compound; space group; theory; result
TiFe3O5; P1, no. 1; r2SCAN+U; volume 10.7 Å³ per atom
Sr2Mn2NiAs2O2; I4/mmm; r²SCAN; calculated band gap 0.00 eV
SnBaTl2Te4; I-42m, no. 121; HSE; calculated band gap 0.84 eV
Ca(OH)2·5H2O; P1, no. 1; r²SCAN; volume 7.3 Å³ per atom
Li3BrCl2; P-3m1; HSE; net magnetic moment 0.00 μB per atom
LiEuF3; P63/m; HSE; net magnetic moment 1.40 μB per atom
TeSe; P1; r2SCAN+rVV10; volume 30.3 Å³ per atom
Ir7Hf4Ge6; Im-3m, no. 229; r²SCAN; "density 15.28 g/cm³; energy above competing phases -39 meV/atom; cohesive energy 6.59 eV/atom; states at Fermi level 0.19 per eV per atom"
Mn3RuH; Cmcm; r²SCAN; "largest atomic moment 3.28 μB; magnetisation 0.85 T; size of the spin polarisation at Fermi level 19 %; lead of parallel spins over the best other order -346 meV per magnetic atom"
Ni7Co2H3; P-31m, no. 162; r²SCAN; net magnetic moment 0.61 μB per atom
ThTeCl2; Pnma, no. 62; r²SCAN; net magnetic moment 0.00 μB per atom
HfSe2O6; P21/c, no. 14; GGA-PBE; calculated band gap 4.23 eV
Ag3KO2; Ibam, no. 72; r²SCAN; net magnetic moment 0.00 μB per atom
NbRuK2O6; Fm-3m, no. 225; r²SCAN; "magnetisation 0.00 T; lead of parallel spins over the best other order -163.5 meV per magnetic atom"
NiSrSi2O6; I4, no. 79; r2SCAN+U; calculated least direct gap 3.55 eV
SrBa2LiN; Cmcm, no. 63; r2SCAN+rVV10; "density 3.34 g/cm³; cohesive energy 2.96 eV/atom"
CuSbCl4; I41/a, no. 88; r²SCAN; formation energy -0.79 eV per atom
CrLiKO4; P63, no. 173; GGA-PBE; "density 2.35 g/cm³; energy above competing phases -9 meV/atom; cohesive energy 4.79 eV/atom"
Cs2KCl3; Cmcm; r2SCAN+rVV10; calculated band gap 5.27 eV
UON; Pnma, no. 62; r²SCAN; "density 12.23 g/cm³; energy above competing phases 196 meV/atom; cohesive energy 6.79 eV/atom"
rock-salt CoO; Fm-3m; HSE; calculated band gap 3.52 eV
YLa4S4Cl; C2/m, no. 12; r²SCAN; calculated band gap 0.00 eV
NiMgBN; P4/nmm, no. 129; GGA-PBE; net magnetic moment 0.00 μB per atom
NbNaS2; P63/mmc, no. 194; r²SCAN; "density 4.20 g/cm³; energy above competing phases 6 meV/atom; cohesive energy 4.78 eV/atom"